{"compound": "Au2HgSnSeTe3", "space_group": "Cm", "method": "PET-OMAD-S (machine-learned potential)", "enthalpy of formation [eV atom⁻¹]": -0.05}
{"compound": "SrCdS2O8", "space_group": "R-3", "method": "PBEsol+D3(BJ)", "enthalpy of formation [eV atom⁻¹]": -1.97}
{"compound": "RbICl", "space_group": "P-1", "method": "rev-vdW-DF2", "enthalpy of formation [eV atom⁻¹]": -1.54}
{"compound": "Hf3SnH", "space_group": "Pm-3m", "method": "BEEF-vdW", "enthalpy of formation [eV atom⁻¹]": -0.25}
{"compound": "Y2In3Ga3N8", "space_group": "P3m1", "method": "DFT-r2SCAN", "enthalpy of formation [eV atom⁻¹]": -0.59}
{"compound": "VAl", "space_group": "R-3m", "method": "DFT-PBEsol", "enthalpy of formation [eV atom⁻¹]": -0.03}
{"compound": "Ba2Al4Si3As", "space_group": "P-4m2", "method": "AM05", "enthalpy of formation [eV atom⁻¹]": -0.36}
{"compound": "Cs3Cu3As2", "space_group": "R-3m", "method": "DFT-PBEsol", "enthalpy of formation [eV atom⁻¹]": -0.25}
{"compound": "LaBi2O4Br", "space_group": "P4/mmm", "method": "DFT-HSE06", "enthalpy of formation [eV atom⁻¹]": -1.98}
{"compound": "CaAg2In", "space_group": "P4/mmm", "method": "vdW-DF-cx", "enthalpy of formation [eV atom⁻¹]": -0.24}
{"compound": "Ba2SrF6", "space_group": "Immm", "method": "SevenNet-0 (machine-learned potential)", "enthalpy of formation [eV atom⁻¹]": -3.88}
{"compound": "Ca2AuIn", "space_group": "P4/mmm", "method": "OFR2", "enthalpy of formation [eV atom⁻¹]": -0.63}
{"compound": "Cu5Si", "space_group": "R32", "method": "DFT-r2SCAN", "enthalpy of formation [eV atom⁻¹]": -0.05}
{"compound": "V2MoS5Te", "space_group": "P3m1", "method": "r2SCAN+D3(BJ)", "enthalpy of formation [eV atom⁻¹]": -0.95}
{"compound": "Al3PBiSb", "space_group": "P3m1", "method": "DFT-r2SCAN", "enthalpy of formation [eV atom⁻¹]": -0.24}
{"compound": "TlSiTe3", "space_group": "C2/m", "method": "r2SCAN+rVV10", "enthalpy of formation [eV atom⁻¹]": -0.10}
{"compound": "Cu5In", "space_group": "R32", "method": "DFT-r2SCAN", "enthalpy of formation [eV atom⁻¹]": 0.03}
{"compound": "Zn5S4Te", "space_group": "R3m", "method": "SCAN+rVV10", "enthalpy of formation [eV atom⁻¹]": -0.82}
{"compound": "Li3BiS4", "space_group": "I-42m", "method": "mBEEF", "remark": "doubtful: it includes the strain energy of another functional's geometry", "enthalpy of formation [eV atom⁻¹]": -0.88}
{"compound": "Ta2VPt", "space_group": "P4/mmm", "method": "rev-vdW-DF2", "enthalpy of formation [eV atom⁻¹]": -0.34}
{"compound": "Mg4Pt2SnGe", "space_group": "P-6m2", "method": "DFT (LDA)", "remark": "doubtful: it includes the strain energy of another functional's geometry", "enthalpy of formation [eV atom⁻¹]": -0.57}
{"compound": "ordered CdS0.75Se0.25", "space_group": "I4/mmm", "method": "DFT (LDA)", "remark": "doubtful: it includes the strain energy of another functional's geometry", "enthalpy of formation [eV atom⁻¹]": -0.54}
{"compound": "Ta2NbRu6Pt3", "space_group": "C2/m", "method": "r2SCAN+SOC", "enthalpy of formation [eV atom⁻¹]": -0.48}
{"compound": "InAl4P2As3", "space_group": "R3m", "method": "PET-OMat-S (machine-learned potential)", "enthalpy of formation [eV atom⁻¹]": -0.45}
{"compound": "ZrPdGe", "space_group": "P-62m", "method": "DFT-r2SCAN", "enthalpy of formation [eV atom⁻¹]": -0.92}
{"compound": "scandium monotelluride", "space_group": "P4/nmm", "method": "DFT-r2SCAN", "enthalpy of formation [eV atom⁻¹]": -1.30}
{"compound": "SnPt3Se8", "space_group": "C2/m", "method": "OFR2", "remark": "doubtful: it includes the strain energy of another functional's geometry", "enthalpy of formation [eV atom⁻¹]": -0.43}
{"compound": "SrC2N2Se2", "space_group": "C2/c", "method": "DFT-PBEsol", "enthalpy of formation [eV atom⁻¹]": -0.29}
{"compound": "MgCd3Hg2S6", "space_group": "P3m1", "method": "DFT-PBEsol", "enthalpy of formation [eV atom⁻¹]": -0.62}
{"compound": "Ag3NbSe2Te2", "space_group": "Cmm2", "method": "SevenNet-0 (machine-learned potential)", "enthalpy of formation [eV atom⁻¹]": -0.34}
{"compound": "CaPd2Sb", "space_group": "R-3m", "method": "DFT-HSE06", "enthalpy of formation [eV atom⁻¹]": -0.92}
{"compound": "PdInSb", "space_group": "P4/nmm", "method": "OFR2", "enthalpy of formation [eV atom⁻¹]": -0.35}